Calculated properties

Q: What does rev-vdW-DF2 give for subsurface interstitial B under the Ta(110) surface (1.6 B atoms/nm², most stable site up to 2.15 Å deep)?
A: The vibrational wavenumber of B in the frozen host (lowest of its three modes) is 575 1/cm, the middle of the three vibrational frequencies of B (host atoms fixed) is 578 1/cm and the frequency ν of the stiffest of the three localized B modes with the host held fixed is 789 1/cm.

Q: What does scalar-relativistic r2SCAN give for an isolated pair of neutral Si and Pd atoms (lowest electronic state found, the interaction energy over the bare nuclei's repulsion) (remark: not checked against measurements)?
A: The screening function at an interatomic distance of 0.5 Å is 0.0648, the screening function at an interatomic distance of 0.6 Å is 0.0444, the screening function at an interatomic distance of 0.7 Å is 0.0315, the screening function at an interatomic distance of 0.8 Å is 0.0225, the screening function at an interatomic distance of 0.9 Å is 0.0157 and the screening function at an interatomic distance of 1 Å is 0.0105.

Task: estimate the B2GP-PLYP-D3(BJ)//ωB97X-D3(BJ) result for the gas-phase dissociative electron attachment e⁻ + TaCl5(NCMe) → TaCl5⁻ + MeCN (NCMe: acetonitrile) (remark: not checked against measurements).
Answer: Eth (thermochemical, 0 K) -1.53 eV

Task: estimate the PBEsol on rescaled r2SCAN geometries result for a suspended 0.57 nm diameter [111]-oriented nanowire of ruthenium monoaluminide (RuAl) (#221) (10 atoms per repeat, as Al5Ru5) (remark: not checked against measurements).
Answer: per-atom excess energy E_exc vs. bulk (0 K) 1.668 eV atom⁻¹ and effective surface energy γ_eff at 0 K (excess energy per nominal area) 2.89 J m-2

Task: estimate the ωB97X-D3(BJ) result for the gas-phase ligand exchange TiBr4 + Si2H6 → TiHBr3 + SiH3SiH2Br.
Answer: d(Ti-Br) for the reacting bond of reactant 1 2.30 Å, first-reactant Mayer bond order for the Ti–Br bond that undergoes reaction 1.24, Hirshfeld charge of Ti in the first reactant 0.30 e, reacting Si-H bond distance in reactant 2 1.49 Å, Mayer bond order of the reacting Si-H bond in the second reactant 0.95 and q(Si) (Hirshfeld, reacting atom of reactant 2) 0.2 e

Task: estimate the transition-state theory on optB88-vdW//r2SCAN+rVV10 result for the reaction Hf(OtBu)4 → C16H35HfO4* + H* (by C-H scission; Hf(OtBu)4 = tetrakis(tert-butoxo)hafnium) at a full inhibitor layer of butylphosphonic acid (bound by BuPO3H2 → PC4H10O3* + ½ H2; 5.4 per nm²), less one molecule per cell, on clean Cu(111) (1.48 nm² cell, gas at 10 Pa) (remark: not checked against measurements; a surface atom is drawn up, over an unknown barrier; from a constrained structure, not a true saddle; the final products' energy is unknown; the inhibitors move aside, over an unknown barrier; the reference layer relaxed to a lower form; with estimated vibrations).
Answer: log10 of the site-normalised net rate (s⁻¹) at 150 °C, parallel reactions not considered -28.8, log10 of the site-normalised net rate (s⁻¹) at 250 °C, parallel reactions not considered -24.3 and log10 of the site-normalised net rate (s⁻¹) at 350 °C, parallel reactions not considered -21.3

Q: What does ωB97X-D3(BJ) give for gaseous HfH2F2⁺ (doublet, rearranged, cation of: difluorodihydridohafnium)?
A: The net Hirshfeld charge on the Hf atom is 1.17 e, the charge on each hydrogen atom by Hirshfeld partitioning is 0.11 e, the charge on each fluorine atom by Hirshfeld partitioning is -0.19 e, the Hirshfeld spin population on the Hf atom is 0.96, the Hirshfeld spin population on each H atom is 0.01 and the Hirshfeld spin population on each F atom is 0.01.

Task: estimate the HISS result for a dangling bond on a twofold-coordinated N atom (two Si neighbors) close to the SiO2/Si3N4 interface (5.1 Å into the amorphous Si3N4 from interface 1) (remark: one site in one model; shallow levels aren't counted).
Answer: q(EF = E_VBM), a-Si3N4 0.00 e and equilibrium charge state at EF = EC in a-Si3N4 -3 e

Q: What does HSE06 on r2SCAN+rVV10 geometries give for tetragonal Hf0.5Zr0.5O2 (P42/nmc) whose cation sites are 6.25% Y and 6.25% Ga and whose O sites are 3.12% vacant for charge compensation (stress-free, one quasi-random Hf14Zr14Y2Ga2O62 cell) (remark: not checked against measurements)?
A: The calculated Eg (counting any defect levels) is 5.7 eV.

Q: What does PBEsol on r2SCAN geometries give for an Sb atom dissolved interstitially in amorphous SiO2 (charge +1, Fermi level at mid-gap, mean over cells' lowest sites) (remark: not checked against measurements; a learned potential made the glass)?
A: The solution energy with respect to elemental bulk Sb is 3.20 eV and the solution energy relative to a free Sb atom is 0.10 eV.

Task: estimate the ωB97M-V//ωB97X-D3(BJ) result for the gas-phase dissociative ionization e⁻ + CuCl(OH2) → Cu(OH2) + Cl⁺ + 2 e⁻ (remark: not checked against measurements).
Answer: Eth (thermochemical, 0 K) 17.73 eV

Task: estimate the scalar-relativistic CCSD(T) result for the phosphorus–strontium neutral-atom pair in isolation (lowest electronic state found, relative to the separate atoms) (remark: not checked against measurements).
Answer: V(r = 1.8 Å) 5.199 eV, V(r = 2 Å) 1.923 eV and V(r = 2.2 Å) 0.371 eV